O3 on Ir(211) in the presence of preadsorbed EtCp (1.6 ligands/nm²), A = 1.82 nm² | r2SCAN+rVV10//rev-vdW-DF2 (remark: the same calculation in rev-vdW-DF2 missed its lab check on clean surfaces; includes a transfer of charge that depends on the cell, and is probably overstated; an adsorbed state may be short-lived; only a state on top of the layer, and a chemisorbed one may have been missed; it may split as it lands) | surface binding energy of the adsorbate, Eb (negative if bound) -0.96 eV
reactant complex for gas-phase abstraction from W(CH3)6 by atomic chlorine to give W(CH2)(CH3)5 and HCl, in the doublet electronic state | r2SCAN-D4//ωB97X-D3(BJ) (remark: not checked against measurements) | enthalpy at 298 K with respect to the infinitely separated reactants -69.6 kJ/mol
bimolecular gas-phase exchange TaH2(CH3)Cl2 + SiH4 → TaH3Cl2 + SiH3CH3 | PBE0-D3(BJ)//ωB97X-D3(BJ) (remark: not checked against measurements) | reaction enthalpy ΔHr (298 K) -1.0 kJ/mol
diffusive transport of gold along the Cu(111)/TiN(111) coincidence interface (TiN terminated by Ti), domain-matched at 4:3 surface unit cells, 30° twist, TiN carrying strains of -2.4% and -2.4% | PBEsol (remark: the same calculation in r2SCAN missed its lab check; an idealized interface; may depend on the cell's width) | diffusion barrier of the Au interstitial or interstitialcy along [-101] 0.95 eV | diffusion barrier of the Au interstitial or interstitialcy along [1-21] 0.95 eV